Calculated properties

LaPd3Ga in Imma
functional: r2SCAN
PDOS(E<sub>F</sub>) of lanthanum 5d orbitals per eV per atom of La: 0.48
PDOS(E<sub>F</sub>) of lanthanum 4f orbitals per eV per atom of La: 0.066
PDOS(E<sub>F</sub>) of palladium 4d orbitals per eV per atom of Pd: 0.17
PDOS(E<sub>F</sub>) of gallium 4s orbitals per eV per atom of Ga: 0.034
PDOS(E<sub>F</sub>) of gallium 4p orbitals per eV per atom of Ga: 0.63

Pd<sub>3</sub>AuBi<sub>6</sub>Sb<sub>2</sub> in R-3, no. 148
functional: r²SCAN+rVV10
PDOS(E<sub>F</sub>) of palladium 4d orbitals per eV per atom of Pd: 0.19
PDOS(E<sub>F</sub>) of gold 5d orbitals per eV per atom of Au: 0.096
PDOS(E<sub>F</sub>) of bismuth 6s orbitals per eV per atom of Bi: 0.045
PDOS(E<sub>F</sub>) of bismuth 6p orbitals per eV per atom of Bi: 0.45
PDOS(E<sub>F</sub>) of antimony 5s orbitals per eV per atom of Sb: 0.043
PDOS(E<sub>F</sub>) of antimony 5p orbitals per eV per atom of Sb: 0.35

ZrTi<sub>3</sub>In<sub>2</sub>N<sub>2</sub> in P3m1, no. 156
functional: r2SCAN
PDOS(E<sub>F</sub>) of zirconium 4d orbitals per eV per atom of Zr: 0.48
PDOS(E<sub>F</sub>) of titanium 3d orbitals per eV per atom of Ti: 0.87
PDOS(E<sub>F</sub>) of indium 5s orbitals per eV per atom of In: 0.012
PDOS(E<sub>F</sub>) of indium 5p orbitals per eV per atom of In: 0.13
PDOS(E<sub>F</sub>) of nitrogen 2p orbitals per eV per atom of N: 0.035

Ca2PdSi2 in C2/m
functional: r2SCAN
PDOS(E<sub>F</sub>) of calcium 3d orbitals per eV per atom of Ca: 0.29
PDOS(E<sub>F</sub>) of palladium 4d orbitals per eV per atom of Pd: 0.24
PDOS(E<sub>F</sub>) of silicon 3p orbitals per eV per atom of Si: 0.48

U3Ir3Sb4 in I-43d
functional: r2SCAN
PDOS(E<sub>F</sub>) of uranium 6d orbitals per eV per atom of U: 0.41
PDOS(E<sub>F</sub>) of uranium 5f orbitals per eV per atom of U: 1.49
PDOS(E<sub>F</sub>) of iridium 5d orbitals per eV per atom of Ir: 0.40
PDOS(E<sub>F</sub>) of antimony 5s orbitals per eV per atom of Sb: 0.020
PDOS(E<sub>F</sub>) of antimony 5p orbitals per eV per atom of Sb: 0.30

Ca<sub>3</sub>YTi<sub>4</sub>O<sub>12</sub> in Pm, no. 6
functional: r²SCAN+U
PDOS(E<sub>F</sub>) of calcium 3d orbitals per eV per atom of Ca: 0.014
PDOS(E<sub>F</sub>) of yttrium 4d orbitals per eV per atom of Y: 0.022
PDOS(E<sub>F</sub>) of titanium 3d orbitals per eV per atom of Ti: 0.70
PDOS(E<sub>F</sub>) of oxygen 2p orbitals per eV per atom of O: 0.022

TiTaRh in C2/m, no. 12
functional: r2SCAN
PDOS(E<sub>F</sub>) of titanium 3d orbitals per eV per atom of Ti: 0.61
PDOS(E<sub>F</sub>) of tantalum 5d orbitals per eV per atom of Ta: 0.54
PDOS(E<sub>F</sub>) of rhodium 4d orbitals per eV per atom of Rh: 0.60

Zr4AuGeC2 in P-6m2
functional: r2SCAN
PDOS(E<sub>F</sub>) of zirconium 4d orbitals per eV per atom of Zr: 0.62
PDOS(E<sub>F</sub>) of gold 5d orbitals per eV per atom of Au: 0.078
PDOS(E<sub>F</sub>) of germanium 4s orbitals per eV per atom of Ge: 0.010
PDOS(E<sub>F</sub>) of germanium 4p orbitals per eV per atom of Ge: 0.20
PDOS(E<sub>F</sub>) of carbon 2p orbitals per eV per atom of C: 0.093

Cu<sub>2</sub>Ag in I4/mmm, no. 139
functional: r2SCAN
PDOS(E<sub>F</sub>) of copper 3d orbitals per eV per atom of Cu: 0.097
PDOS(E<sub>F</sub>) of silver 4d orbitals per eV per atom of Ag: 0.044

Cu4Au5Ga2 in C2/m
functional: r2SCAN
PDOS(E<sub>F</sub>) of copper 3d orbitals per eV per atom of Cu: 0.097
PDOS(E<sub>F</sub>) of gold 5d orbitals per eV per atom of Au: 0.088
PDOS(E<sub>F</sub>) of gallium 4s orbitals per eV per atom of Ga: 0.13
PDOS(E<sub>F</sub>) of gallium 4p orbitals per eV per atom of Ga: 0.37

TiCo<sub>6</sub>P<sub>4</sub> in P-6m2, no. 187
functional: r2SCAN
PDOS(E<sub>F</sub>) of titanium 3d orbitals per eV per atom of Ti: 1.13
PDOS(E<sub>F</sub>) of cobalt 3d orbitals per eV per atom of Co: 0.32
PDOS(E<sub>F</sub>) of phosphorus 3p orbitals per eV per atom of P: 0.098

Hf<sub>4</sub>Fe<sub>7</sub>Ge<sub>6</sub> in Im-3m, no. 229
functional: r2SCAN
PDOS(E<sub>F</sub>) of hafnium 5d orbitals per eV per atom of Hf: 0.27
PDOS(E<sub>F</sub>) of iron 3d orbitals per eV per atom of Fe: 0.76
PDOS(E<sub>F</sub>) of germanium 4s orbitals per eV per atom of Ge: 0.011
PDOS(E<sub>F</sub>) of germanium 4p orbitals per eV per atom of Ge: 0.13